Simulation summary

KLiAl2S4 (#82) | time-dependent r²SCAN | position of the main maximum of −Im(1/ε) in TD-DFT 17.7 eV
PtBe (#221) | time-dependent r²SCAN | position of the main maximum of −Im(1/ε) in TD-DFT 25.2 eV
Pt3B (#8) | time-dependent LDA | position of the main maximum of −Im(1/ε) in TD-DFT 31.7 eV
LiAlP2S6 (#146) | time-dependent LDA | position of the main maximum of −Im(1/ε) in TD-DFT 19.7 eV
Mg2PCl (#166) | time-dependent LDA | position of the main maximum of −Im(1/ε) in TD-DFT 16.0 eV
NbBO4 (I41/amd) | time-dependent r²SCAN | position of the main maximum of −Im(1/ε) in TD-DFT 28.6 eV
WRu2B5 (#164) | time-dependent LDA | position of the main maximum of −Im(1/ε) in TD-DFT 27.1 eV
Os2BeB (#187) | time-dependent LDA | position of the main maximum of −Im(1/ε) in TD-DFT 27.9 eV
HfTiN2 (R-3m) | time-dependent LDA | position of the main maximum of −Im(1/ε) in TD-DFT 23.6 eV
Li2CrI6 (#12) | time-dependent LDA | position of the main maximum of −Im(1/ε) in TD-DFT 17.1 eV
KMgCl3 (Pm-3m) | time-dependent LDA | position of the main maximum of −Im(1/ε) in TD-DFT 21.9 eV
Li2Se (lithium selenide) (#129) | time-dependent LDA | position of the main maximum of −Im(1/ε) in TD-DFT 15.3 eV
B3 lithium chloride | time-dependent LDA | position of the main maximum of −Im(1/ε) in TD-DFT 15.6 eV
HfW2N (#139) | time-dependent LDA | position of the main maximum of −Im(1/ε) in TD-DFT 24.7 eV
Li3S (P63/m) | time-dependent LDA | position of the main maximum of −Im(1/ε) in TD-DFT 15.8 eV
HfRh6Si3P (P-6m2) | time-dependent LDA | position of the main maximum of −Im(1/ε) in TD-DFT 23.6 eV
LiMgSBr (#129) | time-dependent LDA | position of the main maximum of −Im(1/ε) in TD-DFT 17.2 eV
LiGdCl4 (#88) | time-dependent LDA | position of the main maximum of −Im(1/ε) in TD-DFT 21.0 eV
Cr2N (dichromium nitride) (#162) | time-dependent LDA | position of the main maximum of −Im(1/ε) in TD-DFT 25.1 eV
spinel CuIr2S4 | time-dependent r²SCAN | position of the main maximum of −Im(1/ε) in TD-DFT 23.2 eV
LiBCl4 (P-42c) | time-dependent LDA | position of the main maximum of −Im(1/ε) in TD-DFT 21.4 eV
MgTeO4 (I41md) | time-dependent r²SCAN | position of the main maximum of −Im(1/ε) in TD-DFT 24.6 eV
NaICl6 (#148) | time-dependent LDA | position of the main maximum of −Im(1/ε) in TD-DFT 20.4 eV
Os6RhIr (#187) | time-dependent r²SCAN | position of the main maximum of −Im(1/ε) in TD-DFT 31.8 eV
Li2AlBS4 (I-4) | time-dependent r²SCAN | position of the main maximum of −Im(1/ε) in TD-DFT 19.3 eV
BaMgS4 (#125) | time-dependent LDA | position of the main maximum of −Im(1/ε) in TD-DFT 22.4 eV
AlB2C (#166) | time-dependent LDA | position of the main maximum of −Im(1/ε) in TD-DFT 23.0 eV
AlSiCN (#156) | time-dependent LDA | position of the main maximum of −Im(1/ε) in TD-DFT 21.7 eV
Cs2LiSbCl6 (#225) | time-dependent LDA | position of the main maximum of −Im(1/ε) in TD-DFT 20.8 eV
Al3BS6 (#1) | time-dependent LDA | position of the main maximum of −Im(1/ε) in TD-DFT 19.5 eV
Ba2Rh3Ir2B4 (#69) | time-dependent LDA | position of the main maximum of −Im(1/ε) in TD-DFT 27.1 eV
ScIr3B (#221) | time-dependent r²SCAN | position of the main maximum of −Im(1/ε) in TD-DFT 27.0 eV